Computed values

We ran HSE06 on wurtzite GaN alloyed with Sr and Zr at 8.33% and 8.33% of the cation sites, respectively (stress-free, one quasi-random Ga40Sr4Zr4N48 cell, single domain) (remark: not checked against measurements) and found that its C11 is 289 GPa, its C12 is 127 GPa, its C13 is 103 GPa, its C33 is 294 GPa and its C44 is 79 GPa.
When Si on In's site next to Si on In's site in bixbyite In2O3 (Ia-3) (charge +2, C1 symmetry, local vibrational mode: the 8th highest of 8 found about its light atoms, mainly a stretch of O-Si) is calculated with r2SCAN (remark: its lab check passed, but had no case like this; further local modes may be missing), the vibrational isotope shift Δν in the harmonic approximation with both Si atoms of the complex changed from ²⁸Si to ³⁰Si is -4.7 cm^-1.
We ran PBEsol ΔSCF on r2SCAN+rVV10 geometries on a Ti atom (in C9H21O3Ti; bonded to 3 O, and to O of the surface) of the adsorbed product of the step O-H* + Ti(OiPr)4 → O-Ti(OiPr)3* + iPrOH on OH/H-terminated Ge(100)-(2×1) (one of each per dimer, all OH on the same side of the dimer row) (coverage 0.78 per nm²) (remark: its lab check passed, but had no case like this; its calibration, in a metal, may not carry over; the product may have lower forms; less sure, as electrons probably drifted into a level that the hole pulls down; less sure for a transition metal in a compound) and found that its binding energy E_b of the titanium 2p3/2 level with respect to the vacuum level of the surface without adsorbates (calibrated to one measured line) is 461.18 eV.
We ran PBEsol on polar orthorhombic (Pca21) HfO2 with Y on 6.25% of the cation sites and V on 6.25% of the cation sites (stress-free, one quasi-random Hf28Y2V2O64 cell) (remark: not checked against measurements) and found that its lattice parameter a is 5.260 Å, its cell length b is 5.017 Å and its lattice constant c is 5.057 Å.
When Cl loss from SiHCl₃* to form SiHCl₂* and Cl* on the Si-terminated (112) facet of tetragonal-phase WSi₂ already carrying 14.5 Si adatoms per nm² (1.24 nm² cell) is calculated with harmonic transition-state theory on rev-vdW-DF2 (remark: this method missed its lab check on clean surfaces' barriers; an adsorbed state may be short-lived; the search may have missed a lower arrangement of the layer; the saddle is mainly another motion than the bond's breaking), the log10 of the forward rate constant in s⁻¹ at 200 °C is 8.2, the log10 of the forward rate constant in s⁻¹ at 300 °C is 8.9 and the log10 of the forward rate constant in s⁻¹ at 400 °C is 9.4.
We ran B3LYP-D4/C-PCM on the second intermediate in the aqueous cleavage of the Si-Si bond of SiHF₂-SiH₃ (a cluster model of silicon) by NH₂O⁻ (3 further explicit waters, etchant at 1 mol/L, associative path; at this point: adduct) and found that its Si(central)–Si(leaving) bond length is 2.400 Å.
When one impact of a neutral 25 eV He atom on clean (100)-oriented tungsten surface (incident along the normal, on a line that passes 1.45 Å from W at the top and 1.35 Å from W 1.5 Å below the top, slab at 0 K) is calculated with r2SCAN molecular dynamics (remark: the total energy wasn't well conserved; one trajectory, not a mean), the final E_k(remaining atoms) at t = 409 fs is 5.80 eV, the potential-energy increase ΔE_p in the final frame, at 409 fs is 13.94 eV and the time-integrated power lost through damping to the surrounding solid at the end of the 409 fs trajectory is 5.81 eV.
When an ordered monolayer of the alkene C13H24 (Si-H* + R-CH=CH2 → Si-CH2CH2R*, R = undec-10-enyl) on Si(111), with one H on each top Si atom (5.21 molecules per nm², 2 per cell) is calculated with rev-vdW-DF2 (remark: this kind of calculation missed its lab check; such changes were mostly too negative), the coating-induced vacuum level shift without band bending is -0.57 eV.
We ran r2SCAN+rVV10//rev-vdW-DF2 on AlCpCl adsorbed on Al/Ru-terminated RuAl(110) (remark: the same calculation in rev-vdW-DF2 missed its lab check; an adsorbate's ring lies on the surface, and has nearly left its metal; some starts fell apart, so it may be short-lived; the slab's lower magnetic state isn't used) and found that its E_f (vs. Al(s), CH₄(g), HCl(g), H₂(g)) is 2.42 eV.
We ran HSE06 on the Zr-Ge pair (Zr_Y–Ge_Y) in cubic O₃Y₂ (Ia-3, #206) (charge +1, spin 1/2, on the Y site with 6 O at a mean 2.28 Å and the Y site with 6 O at a mean 2.28 Å, about C1 symmetry, nucleus: Ge with 3 O at 1.84 to 1.90 Å, part of the defect and with the most spin) (remark: this charge is never the stable one) and found that its ⁷³Ge quadrupolar coupling constant is -18.3 MHz, its η_Q is 0.28, its Voronoi atomic spin population ρ is 0.481 electrons, its integrated s spin density inside the atomic PAW sphere is 0.238 electrons, its N_p↑ − N_p↓ in the atom's PAW sphere is 0.132 electrons and its d-projected spin magnetization within the atom's PAW sphere is 0.004 electrons.
We ran PBEsol on HSE06 geometries on the vacancy-Ca pair (V_Al–Ca_Al) in alpha-Al₂O₃ (charge -3, spin 1/2, about C1 symmetry, nucleus: Al with 6 O at 1.82 to 1.97 Å, 3.86 Å from the atom with the most spin) and found that its Voronoi atomic spin population ρ is 0.012 electrons.
When Co substituting for Ti in anatase O₂Ti (I4₁/amd, #141) (charge -1, spin 2, about Cs symmetry, nucleus: Ti with 6 O at 1.87 to 2.00 Å, 3.78 Å from the atom with the most spin) is calculated with HSE06 (remark: not checked against measurements), the e²qQ/h of ⁴⁷Ti is -10.4 MHz and the η_Q is 0.50.
When gaseous Rh(O2CH)2 (name: bis(formato)rhodium) is calculated with G0W0@ωB97X-D3(BJ)//ωB97X-D3(BJ) (remark: not checked against measurements), the IE of occupied level 19, numbered from the top with degenerate levels merged is 30.9 eV and the IE of occupied level 20, numbered from the top with degenerate levels merged is 34.1 eV.
When the Hf-C pair (Hf_Al–C_N) in AlN (charge 0, C3v symmetry) is calculated with PBEsol at r2SCAN's lattice, the average distance between the defect C atom and 3 neighboring Al atoms is 1.915 Å.
We ran optB88-vdW on rev-vdW-DF2 geometries on an ordered monolayer of the thiol C11H22S (R-SH → RS* + H*, R = undec-10-enyl, H* on a surface anion) on bare m-HfO₂(001) surface (remark: not checked against measurements; the surface may rebuild to a lower form; a small difference, which magnifies errors; at one density or more, includes a rearrangement of the surface) and found that its grafting energy per additional molecule between grafting densities of 2.53 and 3.79 nm⁻² (negative = favourable) is -2.6 eV.
We ran DD-PBE0 on HSE06 geometries on La on Hf's site next to Ti on Hf's site in HfZrO4 (Pc) (polar orthorhombic phase, Hf and Zr in alternate (001) planes, charge 0, spin 1/2, about C1 symmetry, nucleus: O with 1 Ti at 1.86 Å, 1 Zr at 2.24 Å and 1 La at 2.60 Å, 2.23 Å from the atom with the most spin) (remark: a lower, rearranged state exists) and found that its a_iso(¹⁷O) is -44.8 MHz, its uniaxial hyperfine constant b of the oxygen-17 nucleus (A∥ = a + 2b) is -56.8 MHz, its ¹⁷O C_Q is -5.20 MHz and its Voronoi atomic spin population ρ is 0.357 electrons.